compound & space group & system & method & mean distance to the nearest neighbour [Å] & distance between the film's outermost nuclei [Å] & shortest distance between two atoms [Å] \\
\hline
ScS & P63/mmc & (11-20) surface, 3.6 Å film & r²SCAN & 2.490 & 2.299 & 2.490 \\